## RhCl(PF3)/RhSi(011) (MnP-type, Si-terminated, axes b < a < c)
rev-vdW-DF2 results
d_min(Rh–Si), adsorbate Rh to surface Si: 2.27 Å
shortest bond from adsorbate Rh to surface Rh: 2.68 Å
d_min(Cl–Rh), adsorbate Cl to surface Rh: 2.67 Å
intra-adsorbate Rh–Cl bond length: 2.37 Å
intra-adsorbate Rh–P bond length: 2.17 Å
intra-adsorbate F–P bond length: 1.58 Å